1. ZrBeSi (P6₃/mmc), In on the Si site (In_Si), on 1 of 8 sublattice sites: TPSS (remark: doubtful: it includes the strain energy of another functional's geometry) substitution energy 2.3 eV
2. ZnSiN2 (R-3m), (11-20) surface, 8.5 Å film: revPBE+D3(BJ) (remark: doubtful: it includes the strain energy of another functional's geometry) surface energy per unit area 3.1 J/m2
3. (001) Sn₄Ge₃ surface (C2/m), t_film = 18.4 Å: PBE (remark: doubtful: it includes the strain energy of another functional's geometry) surface energy per unit area 0.3 J/m2
4. zinc-blende AlAs (F-43m), (110) surface, 6.1 Å film: PBE mean nearest-neighbour distance 2.466 Å, vertical distance between the film's topmost and bottommost nuclei 4.503 Å, minimum atomic pair distance r_min 2.451 Å
5. (100) D022 TiAl₃ surface, t_film = 11.5 Å: MEAM (force field) surface energy per unit area 1.5 J/m2
6. (111) L12 Fe₃Pt surface, t_film = 4.3 Å: PBE mean nearest-neighbour distance 2.601 Å, vertical distance between the film's topmost and bottommost nuclei 2.156 Å, minimum atomic pair distance r_min 2.588 Å
7. β-Sn₃N₄ (P6₃/m): r2SCAN (remark: doubtful) hole effective mass (harmonic mean over directions) 2.343 m0
8. MgZnF4 (Cmmm), Ga substituting for Zn, under -2% of biaxial strain in the (001) plane ({001} on the underlying tetragonal axes), 1 in 4: PBE substitution energy 1.5 eV
9. CSi₅ (P6̄m2), P on the Si site (P_Si) (site 5 of 5), on 1 of 30 sublattice sites: PBEsol substitution energy -0.4 eV
10. ThTe₂I₂ (C2/m), 2D form, 2 ML: rVV10 cleavage energy Ecl 0.3 J/m2
11. WMoS₃Se (P3m1): PBE+D3(BJ) unit-cell parameter a 3.180 Å, unit cell dimension c 12.26 Å
12. (110) In₃PAs₂ surface (C222₁), t_film = 17.1 Å: HSEsol ionisation energy 5.3 eV